First-principles data

[rev-vdW-DF2] decomposition of adsorbed CCHCHCCHCC to adsorbed CCHCHC and adsorbed CHCC on the Mo(110) surface (remark: this method missed its lab check): reaction barrier measured from the adsorbed reactant = 1.08 eV
[r2SCAN+rVV10//rev-vdW-DF2] ring opening of adsorbed cyclo[CCCH2CH2CH(O)CH] to CCH2CH2CH(O)CHC* on Ru(0001) (remark: the same calculation in rev-vdW-DF2 missed its lab check): reaction barrier measured from the adsorbed reactant = 0.35 eV
[RPBE//rev-vdW-DF2] the reaction CCHCHCCHO* → CHCCHCHC* + O* on Rh(211): reaction barrier measured from the adsorbed reactant = 1.09 eV